{"compound": "trigonal CaZn2As2 (0001) grown on hexagonal InN (0001)A", "method": "r2SCAN+rVV10", "interfacial dipole shift [eV]": 0.58}
{"compound": "monoclinic CuO", "space_group": "C2/c", "method": "B3LYP", "spin moment per Cu atom [Bohr magnetons]": 0.67, "observed": "ordered moment 0.65 μB (for Cu)"}